| Crystal | Space group | System | Theory | Remark | Formation energy E_f [eV] |
|---|---|---|---|---|---|
| CrRh2Co | I4/mmm | neutral interstitial C (C_{i}), relative to the pure elements, supercell of 32 atoms | SevenNet-0 (machine-learned potential) | - | 0.16 |
| NbRh5Si | P4/mmm | neutral Rh-on-Nb antisite (Rh_{Nb}), relative to the pure elements, supercell of 28 atoms | r2SCAN+SOC | doubtful: it includes the strain energy of another functional's geometry | 2.93 |
| Ag4Al5 | C2/m | neutral Al vacancy (V_{Al}) (next to 6 Ag and 6 Al), Ag-rich environment, 27 atoms per supercell | DFT-LDA | doubtful: it includes the strain energy of another functional's geometry | 0.70 |
| ordered Hf0.5Zr0.5Se1.5Te0.5 | P-3m1 | neutral Zr vacancy (V_{Zr}), relative to the pure elements, supercell of 36 atoms | MACE-MPA-0 (machine-learned potential) | doubtful: it includes the strain energy of another functional's geometry | 4.81 |
| Hf6GaBi2 | P-62m | neutral Hf vacancy (V_{Hf}) (11-fold site), relative to the pure elements, supercell of 27 atoms | MACE-MPA-0 (machine-learned potential) | - | 1.68 |
| Y10In3Te3 | P-62m | neutral Te-on-Y antisite (Te_{Y}) (next to 3 In, 2 Te and 10 Y), relative to the pure elements, supercell of 32 atoms | r2SCAN+D3(BJ)-ATM | - | 0.86 |
| Sc3ZnO | P63/m | neutral interstitial C (C_{i}), relative to the pure elements, supercell of 30 atoms | DFT-LDA | doubtful: it includes the strain energy of another functional's geometry | -0.32 |
| ordered Cd0.75Zn0.25S0.5Se0.5 | Cmm2 | neutral Cd vacancy (V_{Cd}) (site 1 of 2), relative to the pure elements, supercell of 32 atoms | HSE06 hybrid DFT | doubtful: it includes the strain energy of another functional's geometry | 4.72 |
| LaYGeSe | R3m | neutral Ge-on-Se antisite (Ge_{Se}), relative to the pure elements, supercell of 28 atoms | r2SCAN meta-GGA | - | 3.48 |
| CdSb6S8I4 | P-1 | neutral Cd-on-I antisite (Cd_{I}) (3-fold site), relative to the pure elements, supercell of 38 atoms | MS1 | doubtful: it includes the strain energy of another functional's geometry | 2.12 |
| LaNi2Al3 | P6/mmm | neutral Ni vacancy (V_{Ni}), relative to the pure elements, supercell of 54 atoms | r2SCAN+rVV10 | - | 1.28 |
| ordered In0.25Ga0.75Se0.5S0.5 | P-3m1 | neutral In vacancy (V_{In}), relative to the pure elements, supercell of 48 atoms | rev-vdW-DF2 | doubtful: it includes the strain energy of another functional's geometry | 2.49 |
| HfSbSe4 | C2/m | neutral Hf vacancy (V_{Hf}), relative to the pure elements, supercell of 36 atoms | rev-vdW-DF2 | doubtful: it includes the strain energy of another functional's geometry | 7.39 |
| InGa2B2As5 | Cm | neutral In self-interstitial (In_{i}), relative to the pure elements, supercell of 30 atoms | r2SCAN+D4 | doubtful: it includes the strain energy of another functional's geometry | 1.73 |
| Zr3C2Sn MAX phase | - | neutral Zr vacancy (V_{Zr}) (6-fold site), relative to the pure elements, supercell of 36 atoms | r2SCAN+SOC | doubtful: it includes the strain energy of another functional's geometry | 7.12 |
| niobium mononitride (NbN) | P-62m | neutral N vacancy (V_{N}), N-rich environment, 36 atoms per supercell | mBEEF | doubtful: it includes the strain energy of another functional's geometry | 3.38 |
| Sr2CaSbBr3 | P4/mmm | neutral Sr-on-Ca antisite (Sr_{Ca}), relative to the pure elements, supercell of 28 atoms | MACE-MPA-0 (machine-learned potential) | - | -0.23 |
| ordered Cd0.2Zn0.8S | Cm | neutral interstitial H (H_{i}), relative to the pure elements, supercell of 30 atoms | r2SCAN+rVV10 | - | 2.49 |
| SrBi2O6 | P-31m | neutral Sr-on-Bi antisite (Sr_{Bi}), relative to the pure elements, supercell of 27 atoms | r2SCAN meta-GGA | - | 2.29 |
| Y9Al3N2 | P-3m1 | neutral Al vacancy (V_{Al}) (site 2 of 2), relative to the pure elements, supercell of 28 atoms | r2SCAN+SOC | doubtful: it includes the strain energy of another functional's geometry | 2.85 |
| Zr3IrCoNiAl3 | P3 | neutral Ir-on-Zr antisite, 27-atom cell, from the pure elements | PET-OMAD-S (machine-learned potential) | - | 1.45 |
| cristobalite-type germanium oxide | P41212 | neutral Ge vacancy (V_{Ge}), O-rich environment, 24 atoms per supercell | DFT-LDA | doubtful: it includes the strain energy of another functional's geometry | 6.22 |
| Hf5MoN6 | P-6m2 | neutral Hf-on-Mo antisite (Hf_{Mo}), relative to the pure elements, supercell of 48 atoms | DFT (PBEsol) | - | -4.39 |
| La3NiAl5 | P31m | neutral Ni-on-Al antisite (Ni_{Al}) (9-fold site), relative to the pure elements, supercell of 27 atoms | DFT (PBEsol) | - | -0.13 |